Calculated properties

an N-Ga2Al dangling bond near the polar Al$_{0.25}$Ga$_{0.75}$N/Si$_3$N$_4$ interfaces (1.0 Å into the Al0.25Ga0.75N from interface 2, the N face, (000-1), of Al0.25Ga0.75N against Si3N4, total charge 0, reaction: N-H + H′2 → N-H′ + HH′) was studied in HSE06 (remark: one path at one site in one model; an end point may not be fully relaxed; more than one step, with one saddle converged; not checked against measurements), where its transition-state energy relative to the isolated neutral passivated site and gas-phase H$_2$ equals 2.45 eV. Within r2SCAN, a threefold-coordinated Ga with a dangling bond, bonded to two As and one O, near the interface of Al$_2$O$_3$ on the cation-terminated In$_{0.5}$Ga$_{0.5}$As(001) surface (0.5 Å into the In0.5Ga0.5As from interface 2, the lower cation-terminated (001) face of In0.5Ga0.5As against Al2O3, total charge 0, reaction: Ga-H + H′2 → Ga-H′ + HH′) (remark: one path at one site in one model; not checked against measurements) is found to have a transition-state energy relative to the isolated neutral passivated site and gas-phase H$_2$ of 0.90 eV and a relative energy of the final state (zero = neutral passivated site alone + H$_2$ gas) of 0.18 eV. Within RPBE, a Ga dangling bond with two As and one O back-bond near the Al$_2$O$_3$/Ga-terminated GaAs(001) interface (0.8 Å into the GaAs from interface 1, the upper cation-terminated (001) face of GaAs against Al2O3, total charge 0, reaction: Ga-H + H′2 → Ga-H′ + HH′) (remark: one path at one site in one model; a doubtful saddle; no saddle lies above both ends; not checked against measurements) is found to have a transition-state energy relative to the isolated neutral passivated site and gas-phase H$_2$ of 2.00 eV. a near-interface Si dangling-bond defect backed by one N and two C at nitrided SiO<sub>2</sub> on 4H-SiC(11-20) (0.6 Å into the 4H-SiC from interface 1, total charge 0, reaction: Si-H + H′2 → Si-H′ + HH′) was studied in HSE06 (remark: one path at one site in one model; an end point may not be fully relaxed; this method missed its lab check), where its transition-state energy relative to the isolated neutral passivated site and gas-phase H$_2$ equals 2.66 eV and its relative energy of the final state (zero = neutral passivated site alone + H$_2$ gas) equals 0.86 eV. Within HSE06, a Si dangling bond with two Ge back bonds and one O back bond near the interface between a HfO$_2$/SiO$_2$ stack and Si$_{0.75}$Ge$_{0.25}$(001) strained to the Si lattice constant (0.4 Å into the Si0.75Ge0.25 from interface 4, the lower (001) face of Si0.75Ge0.25 against SiO2, total charge 0, reaction: Si-H + H′2 → Si-H′ + HH′) (remark: one path at one site in one model; this method missed its lab check) is found to have a transition-state energy relative to the isolated neutral passivated site and gas-phase H$_2$ of 2.23 eV and a relative energy of the final state (zero = neutral passivated site alone + H$_2$ gas) of -0.10 eV. Within HSE06, Si dangling bond back-bonded to two Si and one O near the interface of the HfO$_2$/SiO$_2$/Si(001) stack (0.6 Å into the Si from interface 1, the upper (001) face of Si against SiO2, total charge 0, reaction: Si-H + H′2 → Si-H′ + HH′) (remark: one path at one site in one model; more than one step, with one saddle converged; this method missed its lab check) is found to have a transition-state energy relative to the isolated neutral passivated site and gas-phase H$_2$ of 2.37 eV. Within r2SCAN, a Si dangling bond (backed by three N) near the interface of Si3N4 on the polar faces of GaN (5.1 Å into the amorphous Si3N4 from interface 2, the N face, (000-1), of GaN against Si3N4, total charge 0, reaction: Si-H + H′2 → Si-H′ + HH′) (remark: one path at one site in one model; a route with other bond changes is lower; not checked against measurements) is found to have a transition-state energy relative to the isolated neutral passivated site and gas-phase H$_2$ of 3.15 eV. near-interface trivalent germanium (two Ge back bonds, one O back bond), GeO$_2$ on Ge(001) (0.9 Å into the Ge from interface 1, total charge 0, reaction: Ge-H + H′2 → Ge-H′ + HH′) was studied in r2SCAN (remark: one path at one site in one model; an end point may not be fully relaxed; more than one step, with one saddle converged; not checked against measurements), where its transition-state energy relative to the isolated neutral passivated site and gas-phase H$_2$ equals 2.84 eV.